Calculated properties

- tetragonal ZnGeP$_2$(110) deposited on cubic ZnS(110): HSE06 (remark: not checked against measurements) valence band offset ΔE$_v$ (positive if lower in ZnS) 1.29 eV, conduction band offset ΔE$_c$ (positive if lower in ZnS) -0.25 eV
- cubic YPd$_3$(110)/CsCl-type YAg(110): r2SCAN+rVV10 work per unit area to separate the interface into two free surfaces 3.50 J/m², minimum distance across the interface d$_{min}$ 2.66 Å, work function of YPd$_3$ minus that of YAg 1.07 eV
- Pnnm NiSb2(110) on I222 Ag2BaSnSe4(100): r2SCAN+rVV10 with HSE06 band edges (remark: this method failed a lab check: a barrier's change between two metals on one substrate) E$_c$ − E$_F$ at the interface 0.74 eV, E$_F$ − E$_v$ at the interface 0.14 eV
- face-centered cubic Pb(111) on a hexagonal Ba$_4$Ta$_2$O$_9$(0001) substrate: r2SCAN+rVV10 with HSE06 band edges (remark: this method failed a lab check: a barrier's change between two metals on one substrate) E$_c$ − E$_F$ at the interface 2.26 eV, E$_F$ − E$_v$ at the interface 3.34 eV